Computed values

One Kr atom in Al2SiO5 with an amorphous structure (at one cell's bottleneck, in a ring of 5 Al, 1 Si and 6 O atoms, centred 1.09 Å from the nearest atom of the undisturbed glass, closest contact Kr to Al 2.42 Å) was studied in r2SCAN on r2SCAN+rVV10 geometries (remark: not checked against measurements; a learned potential made the glass; bonds of the glass change), where its permeation barrier (highest point on the lowest-barrier path through the glass, relative to the free gas) equals 5.68 eV.
Within PBEsol, the band of the torsion of OH bonded to Hf (one mode per cell) at the reacting site after the step O-Hf(OMe)3* + H2O → O-Hf(OH)(OMe)2* + MeOH (earlier: Hf(OMe)4 monomer binds at O-H and loses OMe as MeOH) on α-cristobalite SiO2(101) with 4.9 single silanols per nm² (1.6 nm² cell) (remark: not checked against measurements; the product may have lower forms; less sure, as it couples to atoms that were held) is found to have an infrared intensity I⊥ (per cell, field perpendicular to the surface plane) of 15 km/mol.